Simulation summary

Ca7Ni12MnO32 (Cm)
functional: HSE06 hybrid DFT
volumetric mass density: 4.58 g/cm3
energy relative to the most stable decomposition products: 149 meV/atom

Os5Pt (Cmmm, No. 65)
functional: r2SCAN meta-GGA
volumetric mass density: 22.31 g/cm3
energy relative to the most stable decomposition products: 153 meV/atom
cohesion energy: 7.56 eV per atom
electronic DOS g(EF): 0.71 per eV per atom